We ran r²SCAN on aluminum impurity at the (11-24)[1-100] symmetric tilt boundary in hexagonal close-packed ruthenium (Γ = 1/0.65 atoms/nm²) (remark: not checked against measurements; the host has moments that may be an artifact) and found that its free-surface segregation energy from a substitutional site in bulk Ru (negative if bound) (solute at its most stable site on either fracture surface) is -1.40 eV.